Si: silicon with 3 Si and 1 H added, in charge state +1, structure 714def | PBEsol | energy relative to the starting structure: 0.00 eV